BiSbTe3 (space group P2/m, no. 10), Zn substitutional on Sb, ordered alloy
functional: r²SCAN+rVV10 with HSE06 band edges
remark: this method missed its lab check
upper limit of the stable charge-state range: 0.00 e
lowest stable net charge: -1 e

ordered Mg0.5Zn0.5Se (space group P-4m2, no. 115), Cu substitutional on Mg, ordered alloy
functional: HSE06 hybrid DFT
remark: a charge may not be stable; this method missed its lab check
upper limit of the stable charge-state range: 1 e

ordered In0.75Al0.25As (space group P-43m, no. 215), Rh substitutional on Al, ordered alloy
functional: r²SCAN+rVV10 with HSE06 band edges
remark: a charge may not be stable
upper limit of the stable charge-state range: 2 e

stibnite Sb2S3 (space group Pnma), Na on Sb's site, on the 4c site with 6 S neighbours at a mean 2.84 Å
functional: HSE06 hybrid DFT
upper limit of the stable charge-state range: 2 e

InAlP2 (space group P-4m2), Pb on Al's site
functional: HSE06 hybrid DFT
remark: this method missed its lab check
upper limit of the stable charge-state range: 1 e
lowest stable net charge: -1 e

wurtzite BeO (space group P63mc), interstitial Ar
functional: r²SCAN with HSE06 band edges
remark: the carriers may be the host's own; a lower state may be missing; a further charge may be stable; the guest may have taken a host atom's site
upper limit of the stable charge-state range: 2 e

cristobalite-like GeSe2 (space group I-42d, no. 122), Co substitutional on Ge
functional: r²SCAN+rVV10 with HSE06 band edges
remark: a further charge may be stable; this method missed its lab check
upper limit of the stable charge-state range: 1 e
lowest stable net charge: -2 e

ordered Mg0.125Zn0.875Se (space group F-43m, no. 216), Ga substitutional on Mg, ordered alloy
functional: r²SCAN with HSE06 band edges
remark: this method missed its lab check
upper limit of the stable charge-state range: 1 e
lowest stable net charge: 0.00 e

ferroelectric LiNbO3 (space group R3c), Er on Li's site
functional: HSE06 hybrid DFT
remark: a further charge may be stable
upper limit of the stable charge-state range: 2 e
lowest stable net charge: 0.00 e

zinc-blende CdTe (space group F-43m), interstitial Cl
functional: HSE06 hybrid DFT
remark: a lower state may be missing; this method missed its lab check
upper limit of the stable charge-state range: 1 e
lowest stable net charge: -1 e

ordered Ga0.5Al0.5Sb (space group P-4m2, no. 115), Ir substitutional on Al, ordered alloy
functional: r²SCAN+rVV10 with HSE06 band edges
remark: a lower state may be missing
upper limit of the stable charge-state range: 1 e

hexagonal La2O3 (space group P-3m1), Au on La's site
functional: r²SCAN with HSE06 band edges
remark: a further charge may be stable; the carriers may be the host's own; a charge may not be stable
upper limit of the stable charge-state range: 4 e

monoclinic As2Se3 (space group P21/c), interstitial O
functional: HSE06 hybrid DFT
remark: a lower state may be missing; the guest may have taken a host atom's site; this method missed its lab check
upper limit of the stable charge-state range: 2 e